{"formula": "Al₄CuZnO₈", "sg": "F4̄3m", "case": "at 8 GPa", "xc": "PBEsol+DMFT", "largest lasting moment of a d shell in the paramagnet [μB]": 0.943, "largest instantaneous moment of a d shell [μB]": 0.974}